First-principles data

| Formula | Case | Theory | Remark | Reaction entropy change ΔS at 298 K and a pressure of 1 bar [J/(mol K)] | ZPE contribution to the enthalpy of reaction [kJ/mol] |
|---|---|---|---|---|---|
| gas-phase oxidative addition Cu(hfac) + CH3CH2I → Cu(C2H5)(hfac)I | hfac: hexafluoroacetylacetonate | ωB97X-D3(BJ) | a species has a lower, rearranged form | -173.7 | 2.6 |